Simulation summary

We ran HSE06 on wurtzstannite CZTS and found that its calculated lowest direct bandgap is 1.22 eV. When aluminum chloride (C2/m, #12) is calculated with HSE06, the calculated lowest direct bandgap is 6.67 eV. We ran HSE06 on Mg₂N₃Ta (Cmc2₁, #36) and found that its calculated lowest direct bandgap is 4.33 eV. We ran r²SCANh on Mo₂O₆W (P4₂/mnm, #136) and found that its calculated lowest direct bandgap is 1.13 eV, its calculated electronic band gap E_g with SOC included is 0.94 eV, its calculated density is 7.55 g/cc and its energy above the lowest-energy combination of other phases is 32 meV per atom. When wurtzite-derived MoN₄Zn₃ is calculated with HSE06, the calculated lowest direct bandgap is 3.68 eV, the calculated density is 5.93 g/cc and the energy above the lowest-energy combination of other phases is -69 meV per atom. We ran HSE06 on Mg6MnO8 (Fm-3m) and found that its calculated lowest direct bandgap is 4.67 eV. When Gd₂Mo₄O₁₅ (P-1, #2) is calculated with HSE06, the calculated lowest direct bandgap is 3.84 eV. We ran HSE06 on Li₅NbO₅ (C2/m, #12) and found that its calculated lowest direct bandgap is 5.57 eV, its calculated density is 3.20 g/cc and its energy above the lowest-energy combination of other phases is 5 meV per atom. We ran HSE06 on cubic lead magnesium tungstate and found that its calculated lowest direct bandgap is 3.83 eV. When SnTe₄Zr (Cmc2₁, #36) is calculated with HSE06, the calculated lowest direct bandgap is 0.58 eV. We ran HSE06 on sodium orthothioborate (C2/c, #15) and found that its calculated lowest direct bandgap is 3.72 eV. When indium(II) chloride (Pnna, #52) is calculated with HSE06, the calculated lowest direct bandgap is 4.13 eV, the calculated density is 3.01 g/cc and the energy above the lowest-energy combination of other phases is 12 meV per atom. As measured, InCl2 (phase not stated) has a density of 3.655 g/cm³ (298 K).